amorphous In-Ga-Zn-O (In:Ga:Zn = 2:2:1), O atom (neighbours Ga at 1.85 Å (which has 4 O), Ga at 1.99 Å (6 O), In at 2.07 Å (6 O)), defect-free, quenched sample 7, rearranged to a lower form, 1 eV broadening, energy scale calibrated to ZnO's measured peak by LAK with a full core hole on r2SCAN geometries (remark: such values missed their lab check; a learned potential made the glass) -> E_onset (O K-edge, σ = 0.25 Mb) 531.88 eV, center of gravity of the O K-edge absorption from 528 to 548 eV 538.63 eV, X-ray absorption peak energy Ep (O K edge, 1st of 4 peaks) 534.3 eV, photon energy of O K-edge absorption peak 2 of 4 537.9 eV, energy of the 3rd of 4 absorption maxima at the oxygen K edge 541.8 eV, O K-edge XAS peak position (4th of 4 peaks) 545.8 eV
In-Ga-O in the amorphous phase (In:Ga at. ratio 2:1), O atom (of a hydroxyl; neighbours In at 2.17 Å (which has 6 O), In at 2.19 Å (6 O), In at 2.24 Å (6 O); H at 1.013 Å; 1.01 Å from the defect) at interstitial H (charge +1; as a hydroxyl; nearest metals In at 2.4 Å, In at 2.6 Å, In at 2.7 Å, In at 2.7 Å and Ga at 2.9 Å), 1 eV broadening, energy scale calibrated to ZnO's measured peak by r2SCAN with a full core hole (remark: such values missed their lab check; a learned potential made the glass) -> E_onset (O K-edge, σ = 0.25 Mb) 533.28 eV, center of gravity of the O K-edge absorption from 528 to 548 eV 539.54 eV, X-ray absorption peak energy Ep (O K edge, 1st of 4 peaks) 534.5 eV, photon energy of O K-edge absorption peak 2 of 4 538.1 eV, energy of the 3rd of 4 absorption maxima at the oxygen K edge 540.1 eV, O K-edge XAS peak position (4th of 4 peaks) 546.8 eV
amorphous In-Ga-Zn oxide (In:Ga:Zn = 4:1:1), O atom (neighbours In at 2.09 Å (which has 6 O), In at 2.16 Å (5 O), In at 2.18 Å (5 O), In at 2.26 Å (7 O)), defect-free, quenched sample 7, rearranged to a lower form, 1 eV broadening, energy scale calibrated to ZnO's measured peak by LAK with a full core hole on r2SCAN geometries (remark: such values missed their lab check; a learned potential made the glass) -> E_onset (O K-edge, σ = 0.25 Mb) 531.55 eV, center of gravity of the O K-edge absorption from 528 to 548 eV 538.53 eV, X-ray absorption peak energy Ep (O K edge, 1st of 2 peaks) 533.2 eV, photon energy of O K-edge absorption peak 2 of 2 539.0 eV
amorphous In-Ga-Zn-O (In:Ga:Zn = 1:4:1), O atom (of a hydroxyl; neighbours Ga at 2.03 Å (which has 5 O), In at 2.22 Å (6 O), In at 2.23 Å (5 O); H at 0.963 Å; 0.96 Å from the defect) at interstitial H (charge +1; as a hydroxyl; nearest metals Zn at 2.4 Å, Ga at 2.5 Å, Ga at 2.5 Å, In at 2.7 Å and In at 2.8 Å), 1 eV broadening, energy scale calibrated to ZnO's measured peak by r2SCAN with half a core hole (remark: such values missed their lab check; a learned potential made the glass) -> E_onset (O K-edge, σ = 0.25 Mb) 533.81 eV, center of gravity of the O K-edge absorption from 528 to 548 eV 540.36 eV, X-ray absorption peak energy Ep (O K edge, 1st of 3 peaks) 535.5 eV, photon energy of O K-edge absorption peak 2 of 3 537.3 eV, energy of the 3rd of 3 absorption maxima at the oxygen K edge 543.3 eV
amorphous InGaZnO4 of low density (4.75 g/cm³), O atom (neighbours Ga at 1.81 Å (which has 4 O), In at 2.09 Å (5 O), Zn at 2.18 Å (5 O), In at 2.41 Å (5 O)), defect-free, quenched sample 8, 1 eV broadening, energy scale calibrated to ZnO's measured peak by r2SCAN with a full core hole (remark: such values missed their lab check; a learned potential made the glass) -> E_onset (O K-edge, σ = 0.25 Mb) 531.95 eV, center of gravity of the O K-edge absorption from 528 to 548 eV 538.44 eV, X-ray absorption peak energy Ep (O K edge, 1st of 2 peaks) 534.6 eV, photon energy of O K-edge absorption peak 2 of 2 538.7 eV
am-Ga2O3, O atom (neighbours Ga at 1.83 Å (which has 4 O), Ga at 1.87 Å (4 O), Ga at 1.91 Å (5 O); 3.2 Å from the defect) at an O vacancy (charge +2; the missing O was bonded to 3 Ga; nearest metals Ga at 1.8 Å, Ga at 2.1 Å, Ga at 2.4 Å, Ga at 2.8 Å and Ga at 3.3 Å), 1 eV broadening, energy scale calibrated to ZnO's measured peak by LAK with a full core hole on r2SCAN geometries (remark: such values missed their lab check; a learned potential made the glass; the structure isn't a minimum in HSE06; includes a lasting rearrangement of the glass) -> E_onset (O K-edge, σ = 0.25 Mb) 533.07 eV, center of gravity of the O K-edge absorption from 528 to 548 eV 539.00 eV, O K-edge absorption peak energy (single peak) 534.8 eV
amorphous In-Ga-Zn-O (In:Ga:Zn = 3:1:1), O atom (neighbours In at 2.11 Å (which has 5 O), In at 2.16 Å (5 O), In at 2.26 Å (5 O), In at 2.52 Å (6 O)), defect-free, quenched sample 8, 1 eV broadening, energy scale calibrated to ZnO's measured peak by r2SCAN with a full core hole (remark: such values missed their lab check; a learned potential made the glass) -> E_onset (O K-edge, σ = 0.25 Mb) 531.03 eV, center of gravity of the O K-edge absorption from 528 to 548 eV 538.07 eV, X-ray absorption peak energy Ep (O K edge, 1st of 3 peaks) 532.8 eV, photon energy of O K-edge absorption peak 2 of 3 538.3 eV, energy of the 3rd of 3 absorption maxima at the oxygen K edge 544.3 eV
amorphous Ga-Zn oxide (Ga:Zn = 5:1), O atom (neighbours Ga at 1.86 Å (which has 4 O), Ga at 1.92 Å (5 O), Zn at 2.09 Å (5 O), Ga at 2.20 Å (6 O)), defect-free, quenched sample 3, 1 eV broadening, energy scale calibrated to ZnO's measured peak by LAK with a full core hole on r2SCAN geometries (remark: such values missed their lab check; a learned potential made the glass) -> E_onset (O K-edge, σ = 0.25 Mb) 532.67 eV, center of gravity of the O K-edge absorption from 528 to 548 eV 538.97 eV, X-ray absorption peak energy Ep (O K edge, 1st of 4 peaks) 535.0 eV, photon energy of O K-edge absorption peak 2 of 4 538.5 eV, energy of the 3rd of 4 absorption maxima at the oxygen K edge 539.8 eV, O K-edge XAS peak position (4th of 4 peaks) 547.0 eV
Ga-Zn-O in the amorphous phase (Ga:Zn at. ratio 1:5), O atom (neighbours Zn at 1.91 Å (which has 4 O), Zn at 1.92 Å (4 O), Zn at 1.99 Å (5 O), Zn at 2.05 Å (4 O)), defect-free, quenched sample 6, 1 eV broadening, energy scale calibrated to ZnO's measured peak by r2SCAN with half a core hole (remark: such values missed their lab check; a learned potential made the glass) -> E_onset (O K-edge, σ = 0.25 Mb) 531.89 eV, center of gravity of the O K-edge absorption from 528 to 548 eV 539.27 eV, X-ray absorption peak energy Ep (O K edge, 1st of 3 peaks) 534.5 eV, photon energy of O K-edge absorption peak 2 of 3 540.4 eV, energy of the 3rd of 3 absorption maxima at the oxygen K edge 547.1 eV
amorphous In-Ga-Zn-O (In:Ga:Zn = 2:1:2), O atom (of a hydroxyl; neighbours Zn at 2.03 Å (which has 4 O), In at 2.15 Å (6 O), In at 2.29 Å (6 O); H at 1.011 Å; 1.01 Å from the defect) at interstitial H (charge +1; as a hydroxyl; nearest metals In at 2.6 Å, Zn at 2.7 Å, In at 2.7 Å, Ga at 2.7 Å and In at 3.0 Å), 1 eV broadening, energy scale calibrated to ZnO's measured peak by r2SCAN with a full core hole (remark: such values missed their lab check; a learned potential made the glass) -> E_onset (O K-edge, σ = 0.25 Mb) 533.59 eV, center of gravity of the O K-edge absorption from 528 to 548 eV 539.36 eV, X-ray absorption peak energy Ep (O K edge, 1st of 2 peaks) 535.7 eV, photon energy of O K-edge absorption peak 2 of 2 539.6 eV
amorphous In-Zn oxide (In:Zn = 1:2), O atom (neighbours Zn at 2.02 Å (which has 4 O), Zn at 2.06 Å (4 O), Zn at 2.09 Å (4 O), In at 2.12 Å (5 O); 2.34 Å from the defect) at an O vacancy (charge +2; the missing O was bonded to 3 In and 2 Zn; nearest metals Zn at 2.2 Å, In at 2.4 Å, In at 2.4 Å, Zn at 2.4 Å and In at 2.6 Å), 1 eV broadening, energy scale calibrated to ZnO's measured peak by LAK with a full core hole on r2SCAN geometries (remark: such values missed their lab check; a learned potential made the glass) -> E_onset (O K-edge, σ = 0.25 Mb) 531.63 eV, center of gravity of the O K-edge absorption from 528 to 548 eV 538.48 eV, X-ray absorption peak energy Ep (O K edge, 1st of 2 peaks) 533.7 eV, photon energy of O K-edge absorption peak 2 of 2 544.7 eV
amorphous Ga-Zn oxide (Ga:Zn = 2:1), O atom (neighbours Ga at 1.82 Å (which has 4 O), Ga at 1.84 Å (4 O), Zn at 2.05 Å (4 O)), defect-free, quenched sample 4, 1 eV broadening, energy scale calibrated to ZnO's measured peak by r2SCAN with half a core hole (remark: such values missed their lab check; a learned potential made the glass) -> E_onset (O K-edge, σ = 0.25 Mb) 532.82 eV, center of gravity of the O K-edge absorption from 528 to 548 eV 539.16 eV, X-ray absorption peak energy Ep (O K edge, 1st of 2 peaks) 538.4 eV, photon energy of O K-edge absorption peak 2 of 2 544.2 eV